DFT results

| Crystal | Symmetry | Method | Remark | Result | lab value |
|---|---|---|---|---|---|
| strontium zirconate | Cmcm | r²SCAN | - | formation energy from the elements -3.6 eV per atom | SrZrO3 (Pnma): formation enthalpy = -1767.3 kJ/mol (298 K) |
| Sc2SeS2 | Fddd | G0W0 with the Wannier-Mott model (from r2SCAN) | with the binding by the Wannier-Mott model | calculated G0W0+BSE optical gap 2.01 eV; G0W0-BSE energy of the first direct exciton 2.01 eV | - |
| bismuth arsenide | R3m | r²SCAN | - | formation energy from the elements 0.0 eV per atom | - |
| Al4SbAs3 | P-43m | r2SCAN+rVV10 | - | formation energy from the elements -0.5 eV per atom | - |